crystal & space group & system & method & remark & result & expt. \\
\hline
intermetallic MgTaRuCu & F-43m, no. 216 & - & r2SCAN meta-GGA & - & cell volume per atom 15 A^3/atom & - \\
zirconium arsenide (Zr3As4) & I-43d, no. 220 & -1.6% uniaxial strain along [001] & GGA-PBEsol & - & computed VBM–CBM gap 0.0 eV & - \\
In2B3N3P2 & I-4m2 & - & vdW-DF-cx & - & computed VBM–CBM gap 0.0 eV & - \\
lithium oxide (Li2O) & Fm-3m, no. 225 & - & GGA-PBEsol & - & computed smallest valence-to-conduction band gap at the same k-point 5.380 eV & - \\
intermetallic MnPd4 & P-1, no. 2 & +0.5% uniaxial strain along [010] & GGA-PBEsol & - & cell volume per atom 14 A^3/atom & - \\
cesium rubidium calcium antimonide (CsRbCa2Sb2) & P4mm, no. 99 & - & PET-OMat-S (machine-learned potential) & - & lowest Γ-point phonon frequency excluding acoustic modes (imaginary reported as negative) 44.10 cm-1 & - \\
AsS & C2/c, no. 15 & at 3 GPa & M11 & doubtful: differences from other cells or methods may come from unequal k-meshes, smearings or other settings & computed VBM–CBM gap 6.2 eV & AsS (α-realgar, P21/c) at ambient pressure: band gap 2.4 eV \\
intermetallic Co3Zn & R-3m, no. 166 & - & DFT-LDA & - & total magnetic moment per atom 1.1 μ_B/atom & - \\
ZnBa3As2O & P4/mmm, no. 123 & - & WC & doubtful: it includes the strain energy of another functional's geometry & ΔHf -1.2 eV per atom & - \\
intermetallic Mg5Ni6Al & Immm, no. 71 & - & EAM (force field) & without LO-TO splitting & highest Γ-point phonon frequency 365 cm-1 & - \\
ordered Hf0.75Ti0.25O2 & R-3m, no. 166 & at 8 GPa & HSE06 hybrid DFT & - & a-axis lattice constant 3.493 Å; c lattice constant 33.85 Å; density 9.905 g/cm³; mean NN distance 2.100 Å; min. O–1NN distance 2.005 Å; longest O–X distance (X = first-shell neighbor) 2.454 Å & - \\
C6H23N3NiO7Se & P-1, no. 2 & - & vdW-DF-cx & doubtful & electron effective mass 8.49 m₀ & - \\